Simulation summary

When the nickel titanium oxide NiTi₂O₅ in No. 15 is calculated with r2SCAN+U, the Ti NQCC (absolute value) is 9.99 MHz and the highest nuclear quadrupole resonance frequency of titanium is 2.04 MHz.
When C5H5F5O2Zn in P-1 is calculated with r2SCAN+rVV10, the 3d-projected electron count per Zn site in the occupied bands is 9.9, the occupied Zn 3d band center relative to the valence band maximum is -5.26 eV, the 1s-projected electron count per H site in the occupied bands is 0.7, the occupied H 1s band center relative to the valence band maximum is -4.45 eV, the 2p-projected electron count per C site in the occupied bands is 2.3 and the occupied C 2p band center relative to the valence band maximum is -5.33 eV.
We ran r2SCAN on ScAuIn₂ intermetallic in No. 123 and found that its perceptual lightness L* is 83, its CIELAB red-green coordinate a* is -3, its colour coordinate b* is 5 and its C* (CIELAB color) is 6.
When CaLaFeSbO₆ in No. 1 is calculated with r2SCAN+U, the mean Bader atomic volume of calcium is 11.9 Å^3, the mean Bader atomic volume of lanthanum is 17.6 Å^3, the mean Bader atomic volume of iron is 9.4 Å^3, the mean Bader atomic volume of antimony is 8.8 Å^3 and the mean Bader atomic volume of oxygen is 13.2 Å^3.